With r2SCAN meta-GGA, we obtain for an O vacancy with added H near the interface of amorphous Al2O3 on amorphous InGaZnO4 (1.6 Å into the amorphous InGaZnO4 from interface 2) (remark: one site in one model; shallow levels aren't counted; the passivant doesn't stay bonded at the defect; includes a wider rearrangement of the stack; its depth differs with its charge) a q for E_VBM ≤ E_F ≤ E_CBM in a-InGaZnO4 of 3 e.